NiAs-type CrSe (P63/mmc) by PBE (remark: not the ground state) -> magnetic moment per atom 1.90 μB per atom
NaMnVF6 (P42nm), ε_biax = +1% in the (001) plane, all other strains zero by HSEsol -> magnetic moment per atom 0.78 μB per atom
WFe2Al (Fm-3m), on the lattice of NbFe2Al by PBE -> magnetic moment per atom 0.23 μB per atom
Fe9CoPt2 (P2/m) by PBEsol -> magnetic moment per atom 2.22 μB per atom
FeI3O9 (P63), +2.4% strain applied along the [0001] axis by PBE (remark: not the ground state; doubtful) -> magnetic moment per atom 0.38 μB per atom
bcc iron (Im-3m) by PBEsol -> magnetic moment per atom 2.15 μB per atom [measured: saturation moment per atom = 2.22 μB (ground state)]
NbCo (Pm-3m), +1% uniaxial strain along [111], other dimensions held by PBEsol -> magnetic moment per atom 0.00 μB per atom
Ag2CrF6 (P-3m1) by r2SCAN -> magnetic moment per atom 0.22 μB per atom